With DFT-r2SCAN, we obtain for an interstitial hydrogen atom paired with a substitutional sulfur atom on the molybdenum site in Mo [Im-3m] (108-atom host supercell) (remark: not checked against measurements; only an order of magnitude, with no vibrational entropy) a log₁₀ K<sub>eq</sub> for the pairing reaction X + Y ⇌ XY at 100 °C (dilute limit, concentrations normalized per host atom) of 6.1 and a log₁₀ K<sub>eq</sub> for the pairing reaction X + Y ⇌ XY at 400 °C (dilute limit, concentrations normalized per host atom) of 3.3.